Simulation summary

Crystal & Symmetry & Case & Functional & Remark & Result \\
\hline
reaction 1/2 [RuF5]2(g) + 5/3 SiH3CH3(g) → Ru(s) + 5/3 SiF3CH3(g) + 5/2 H2(g) & - & - & optB88-vdW//rev-vdW-DF2 & this method missed its lab check, putting depositions too far uphill & electronic reaction energy -10.17 eV; reaction free energy with each gas at 1 bar (200 °C) -11.30 eV; reaction free energy with each gas at 1 bar (300 °C) -11.52 eV; reaction free energy with each gas at 1 bar (400 °C) -11.74 eV \\
cubic HfN & Fm$\bar{3}$m & hafnium-site nickel (NiHf) & RPBE on r²SCAN geometries & not checked against measurements & solution energy (against bulk Ni and bulk Hf) 2.66 eV \\
wurtzite ZnO with Be on 25% of the cation sites & - & (0001) film at -2% biaxial strain, one quasi-random Zn36Be12O48 cell & DFT (LDA) & the same calculation in r2SCAN+rVV10 missed its lab check & optical permittivity perpendicular to c 4.18; optical permittivity along c 4.35 \\
α-cristobalite SiO2(101) with 4.9 single silanols per nm² & - & Hf atom (in C6H17HfN2O; bonded to O and 2 N, and to 2 O of the surface) of the adsorbed product of the step O-Hf(NEtMe)3* + H2O → O-Hf(NEtMe)2(OH)* + HNEtMe (earlier: Hf(NEtMe)4 binds at O-H and loses NEtMe as HNEtMe), coverage 0.61 per nm² & r²SCAN ΔSCF on r²SCAN+rVV10 geometries & its lab check passed, but had no case like this; its calibration, in a metal, may not carry over; the product may have lower forms; less sure for a transition metal in a compound & core-level Hf 4f7/2 binding energy (from the vacuum level of the adsorbate-free surface, calibrated to one measured line) 21.15 eV \\
amorphous In-Ga-Zn oxide (In:Ga:Zn = 4:1:1) & - & Zn atom (neighbours O at 1.94, 1.94, 2.02 and 2.13 Å; H at 1.73 Å; nearest metal Zn at 2.66 Å; 1.73 Å from the defect) at interstitial H (charge 0; as H on metal; nearest metals Zn at 1.7 Å, In at 2.7 Å, In at 2.7 Å, In at 2.8 Å and In at 3.0 Å) & DFT-r2SCAN & a learned potential made the glass; the isotropic part lacks core polarization; this form is never the stable one in HSE06 & isotropic ⁶⁷Zn hyperfine coupling -79.9 MHz; principal ⁶⁷Zn hyperfine value (smallest in size) -65.5 MHz; principal ⁶⁷Zn hyperfine value (middle in size) -76.6 MHz; principal ⁶⁷Zn hyperfine value (largest in size) -97.7 MHz \\
cubic Co & Fm$\bar{3}$m & freestanding [110]-oriented nanowire, 0.61 nm in diameter,, 7-atom repeat unit & DFT-PBEsol & this method missed its lab check on elements' work functions & work function 4.51 eV \\
[Zn(C$_2$H$_6$O$_7$P$_2$)(H$_2$O)$_4$]⁰(aq) & - & octahedral, singlet, ligand bound by 2 phosphoryl O, protonated at alcohol O and phosphoryl O ×2; ligand, in any protonation state: 1-hydroxyethane-1,1-diphosphonate & ωB97M-V/SMD//B3LYP-D4 with no outer waters & - & Wiberg bond order from Zn to the ligand's phosphoryl O 0.12; lowest Wiberg bond order from Zn to water 0.10; highest Wiberg bond order from Zn to water 0.11 \\
amorphous HfO$_2$ film surface with an areal OH density of 6.7/nm² & - & reaction [CH3S]* + Hf(NMe2)4 → NMe2* + [CH3S]Hf(NMe2)3 (Hf(NMe2)4 = tetrakis(dimethylamido)hafnium) at a full inhibitor layer of methanethiol (bound by MeSH + OH* → CH3S* + H2O; 3.3 per nm²), less one molecule per cell,, cell footprint 1.19 nm² & ωB97M-V//r²SCAN+rVV10 & not checked against measurements; from a constrained structure, not a true saddle; one patch of a glass that a learned potential made; the products lie above the transition state & transition-state energy (relative to the separated reactants) -0.80 eV \\
InGaZnO4 & P2/m & Se on O's site, Ga and Zn ordered in rows, charge +4, on the O site with 1 Ga at 1.94 Å and 3 In at 2.21 to 2.23 Å, atom: In with 5 O at 2.05 to 2.30 Å, 1 Se at 2.52 Å, 1 Zn at 2.97 Å and 1 Ga at 3.00 Å, 2.5 Å from the defect & r²SCAN ΔSCF & such values missed their lab check, which had only other elements & core-level In 3d binding-energy shift (relative to the same site in the perfect crystal) 1.40 eV; core-level In 3d binding-energy shift (relative to the mean over In's sites in the perfect crystal) 1.38 eV; initial-state part of the In 3d shift (relative to the same site in the perfect crystal) 1.63 eV; final-state (screening) part of the In 3d shift (relative to the same site in the perfect crystal) -0.23 eV \\
a free-standing (11-20) film of 10 cation layers cut from wurtzite (P63mc) GaN & - & with 3 H2O taken up on each face per 29 Å² cell & r²SCAN+rVV10 & not checked against measurements; some molecules are loosely bound and turn easily; sensitive to the arrangement of H; the k-mesh can miss a band edge & ionisation energy (face with the higher vacuum level) 5.97 eV; ionisation energy (face with the lower vacuum level) 5.86 eV; electron affinity (face with the higher vacuum level) 3.34 eV; electron affinity (face with the lower vacuum level) 3.23 eV; calculated band gap (counting any surface states) 2.63 eV \\
In–As bond cleavage in In(OH)$_2$(H$_2$O)-AsH$_2$ (a cluster model of InAs) by HF$_2$⁻ in aqueous solution & - & 3 extra explicit H2O, [etchant] = 1 M, incoming ligand coordinates to the metal first & ωB97M-V/C-PCM//B3LYP-D4 & this method missed its lab check; includes the metal's uptake of water; the metal may hold too few waters & Gibbs energy of the third intermediate relative to the separated reactants (with the bond whole and a new group other than water on the metal, 25 °C) 21.5 kJ/mol; Gibbs energy of the fourth transition state relative to the separated reactants (In-As breaks, 25 °C) 15.5 kJ/mol; Gibbs energy of the product complex relative to the separated reactants (25 °C) -3.0 kJ/mol \\
RhAl(110) slab with one O atom substituted at the Al site 2.2 Å below its Al/Rh-terminated surface & - & structural relaxation displaces oxygen from the site & RPBE on rescaled rev-vdW-DF2 geometries & the same calculation in rev-vdW-DF2 missed its lab check on pure metals; metastable, as the impurity lies over 1 eV lower away from the site & substitution energy (O taken from gaseous H2O minus H2, Al returned to solid Al) 5.83 eV; segregation energy (from the like site 4.3 Å deep, negative if this site is favored) 0.32 eV \\
diamond cubic Si & Fd$\bar{3}$m & substitutional nickel dopant (NiSi), charge +1, spin 1/2, about C3v symmetry, nucleus: Ni with 4 Si at 2.28 to 2.29 Å, part of the defect and with the most spin & DFT-HSE06 & not checked against measurements; sensitive to the k-mesh; rough, as it's sensitive to the k-mesh & quadrupole coupling eQVzz/h of ⁶¹Ni -30.7 MHz; field-gradient asymmetry η 0.00 \\
pristine (010) facet of Pnma NiSi (smallest lattice constant b) & - & C atom (in C8H13Pt; bonded to H, 2 C and Pt; one of 4 alike) of reacted Pt(MeCp)Me3 (split into C8H13Pt (on Si) and CH3 (on Si)), adsorption density 0.89 nm⁻² & r²SCAN ΔSCF on r²SCAN+rVV10 geometries & its lab check passed, but had no case like this; the thin slab distorts; the surface is metastable, as it has a lower form; other products may be lower; the hole is probably overscreened in this small cell; a charge-transfer final state, so the main line may lie higher & core-level C 1s binding energy (from the Fermi level, calibrated to one measured line) 284.67 eV \\
gas-phase reaction Ta(SiH3)F4 → Ta(SiH3)F3 + F & - & - & CCSD(T)//PBE0-D3(BJ) & - & bond dissociation enthalpy at 298 K 585.0 kJ/mol \\
gas-phase dissociation MgCl(NHtBu)⁺ → Mg(NHtBu)⁺ (rearranged) + Cl & - & - & ωB97M-V//ωB97X-D3(BJ) & not checked against measurements & dissociation energy at 0 K 3.63 eV \\